With r²SCAN, we obtain for the (010) La2OS2 surface in Cmc21 (15.3 Å film) a surface energy of 0.87 J/m².

Calculations on the (0001) Ag2Cu3 surface in R-3m (10.7 Å film) with MS-PBEl (remark: doubtful: it includes the strain energy of another functional's geometry) yield a surface energy of 0.73 J/m².

With HISS, we obtain for the (100) β-NaFeO2-type magnesium tin nitride surface (11.8 Å film) (remark: doubtful: it includes the strain energy of another functional's geometry) a surface energy of 1.90 J/m².

With r²SCAN, we obtain for the (110) Y4HfN5 surface in I4/m (10.7 Å film) a surface energy of 1.86 J/m².

With GGA-PBEsol, we obtain for the (100) LaRu2GeSi surface in I4mm (4.2 Å film) a surface energy of 2.03 J/m².

Calculations on the (001) YZr5Zn6 surface in Immm (21.2 Å film) with GGA-PBEsol yield a surface energy of 1.85 J/m².

With r²SCAN, we obtain for the (110) V2Pt3 surface in I4/mmm (7.6 Å film) a surface energy of 2.72 J/m².

With GGA-PBEsol, we obtain for the (0001) surface of Fe4CoGa2 in R-3m (11.6 Å film) a surface energy of 2.98 J/m².

With PET-MAD-S 1.6 (machine-learned potential), we obtain for the (010) RaSrCdSb2 surface in Cmc21 (9.4 Å film) a surface energy of 0.51 J/m².

Calculations on the (001) β-osmium tetraphosphide surface in P-1 (18.7 Å film) with HSE (remark: doubtful: it includes the strain energy of another functional's geometry) yield a surface energy of 1.83 J/m².

With GGA-PBEsol, we obtain for the (110) ScHfRhCo surface in F-43m (11.2 Å film) a surface energy of 1.73 J/m².

With r²SCAN, we obtain for the (001) Fe5Co6Al surface in Immm (17.9 Å film) a surface energy of 2.86 J/m².

With MACE-MPA-0 (machine-learned potential), we obtain for the (010) Ti3Pt2NiGe3 surface in Imm2 (12.3 Å film) a surface energy of 1.61 J/m².

With PET-OMat-S (machine-learned potential), we obtain for the (100) surface of TiAl2 in Pmmn (6.2 Å film) a surface energy of 1.37 J/m².

Calculations on the (11-20) InAu2SbBi2 surface in R3m (4.7 Å film) with HSE (remark: doubtful: it includes the strain energy of another functional's geometry) yield a surface energy of 0.34 J/m².

Calculations on the (11-20) MoPd3 surface in R-3m (8.2 Å film) with MEAM (force field) yield a surface energy of 1.96 J/m².

Calculations on the (100) Na2InGaSe4 surface in I-4 (13.4 Å film) with r2SCAN+D3(BJ)-ATM+SOC (remark: doubtful: it includes the strain energy of another functional's geometry) yield a surface energy of 0.53 J/m².

With HSEsol, we obtain for the (110) Ag5Al2 surface in I4/mmm (4.3 Å film) (remark: doubtful: it includes the strain energy of another functional's geometry) a surface energy of 1.12 J/m².

With LDA, we obtain for the (101) ordered Ba2.5Ca0.5Mg2 surface in P4/mmm (4.2 Å film) (remark: doubtful: it includes the strain energy of another functional's geometry) a surface energy of 0.75 J/m².

Calculations on the (10-10) surface of FeCo2 in P-3m1 (10.2 Å film) with HSE (remark: doubtful: it includes the strain energy of another functional's geometry) yield a surface energy of 2.42 J/m².

With HSE, we obtain for the (11-20) PdNi3GeSi surface in P3m1 (7.9 Å film) (remark: doubtful: it includes the strain energy of another functional's geometry) a surface energy of 1.57 J/m².

Calculations on the (10-10) La3CoAl3Si2 surface in P-62m (6.1 Å film) with PET-OMat-S (machine-learned potential) yield a surface energy of 0.95 J/m².

Calculations on the (101) IrRh4Al5 surface in P4/mmm (11.7 Å film) with r2SCAN+D3(BJ)+SOC (remark: doubtful: it includes the strain energy of another functional's geometry) yield a surface energy of 3.22 J/m².

With EAM (force field), we obtain for the (110) TaFe surface in Pm-3m (6.4 Å film) a surface energy of 2.35 J/m².